Q: What does r²SCAN give for InGa7Al2As2Sb8 [Pm]?
A: The density is 5.208 g/cm³, the mean distance to the nearest neighbour is 2.604 Å, the lattice constant a is 7.481 Å, the lattice constant b is 4.319 Å, the lattice constant c is 17.75 Å and the β of the conventional cell is 98.03 °.

Task: estimate the HSE06 result for ordered MgSe0.1S0.1Te0.8 [C222].
Answer: density 3.616 g/cm³, mean distance to the nearest neighbour 2.707 Å, lattice constant a 6.342 Å, lattice constant b 31.39 Å, lattice constant c 6.342 Å and mean distance from S to its 4 nearest neighbours 2.516 Å

Task: estimate the r²SCAN result for Lu3NiGa2In2Ge [Amm2].
Answer: density 9.594 g/cm³, mean distance to the nearest neighbour 2.716 Å, lattice constant a 4.149 Å, lattice constant b 12.15 Å, lattice constant c 7.039 Å and mean distance from Ge to its 12 nearest neighbours 2.981 Å

Q: What does r²SCAN give for Rb2GeClI2Br [Immm]?
A: The density is 3.827 g/cm³, the mean distance to the nearest neighbour is 3.031 Å, the lattice constant a is 5.272 Å, the lattice constant b is 5.496 Å, the lattice constant c is 18.35 Å and the mean distance from Br to its nearest neighbour is 2.748 Å.

Task: estimate the PBEsol result for CaLaPtSi [Pm].
Answer: density 6.885 g/cm³, mean distance to the nearest neighbour 2.716 Å, lattice constant a 5.585 Å, lattice constant b 4.301 Å, lattice constant c 8.322 Å and β of the conventional cell 104.0 °

Task: estimate the r²SCAN result for Ti2Os3RuSi2 [Pn-3m].
Answer: density 12.67 g/cm³, mean distance to the nearest neighbour 2.598 Å, lattice constant a 5.999 Å, mean distance from Ru to its 8 nearest neighbours 2.598 Å and mean distance from Os to its 8 nearest neighbours 2.598 Å

Task: estimate the PBEsol result for In4BiSb3 [I4mm].
Answer: density 7.668 g/cm³, mean distance to the nearest neighbour 3.022 Å, lattice constant a 6.829 Å, lattice constant c 9.599 Å, mean distance from Bi to its 4 nearest neighbours 3.077 Å and mean distance from Sb to its 4 nearest neighbours 3.016 Å

Task: estimate the r²SCAN result for VMoSiGe3 [Cm].
Answer: density 7.592 g/cm³, mean distance to the nearest neighbour 2.618 Å, lattice constant a 8.089 Å, lattice constant b 4.613 Å, lattice constant c 9.212 Å and β of the conventional cell 90.10 °

Task: estimate the r²SCAN result for TiHf6Zr2 [Amm2].
Answer: density 11.08 g/cm³, mean distance to the nearest neighbour 2.905 Å, lattice constant a 3.067 Å, lattice constant b 14.84 Å, lattice constant c 8.565 Å and mean distance from Zr to its 11 nearest neighbours 3.113 Å

Q: What does r²SCAN give for ordered Ba2.5Sr0.5Pd2Cd2 [C2/m]?
A: The density is 6.124 g/cm³, the mean distance to the nearest neighbour is 3.055 Å, the lattice constant a is 6.485 Å, the lattice constant b is 21.27 Å, the lattice constant c is 6.487 Å and the β of the conventional cell is 91.68 °.

Q: What does HSE06+D3 give for ZrW2O8 (zirconium tungstate) [P-3m1]?
A: The density is 5.262 g/cm³, the mean distance to the nearest neighbour is 1.792 Å, the lattice constant a is 5.882 Å, the lattice constant c is 6.182 Å and the mean distance from W to its 4 nearest neighbours is 1.775 Å.
Measurements on ZrW2O8 (P213) find a density of 5.08 g/cm³.

Q: What does r²SCAN give for ZrNb3Ta2Au4 [Amm2]?
A: The density is 13.96 g/cm³, the mean distance to the nearest neighbour is 2.845 Å, the lattice constant a is 4.837 Å, the lattice constant b is 4.839 Å, the lattice constant c is 15.44 Å and the mean distance from Nb to its 14 nearest neighbours is 3.057 Å.